L12-ordered Au3Cu, chromium at the gold position (Cr(Au)), 1 out of 24; DFT-PBEsol; substitution energy 0.5 eV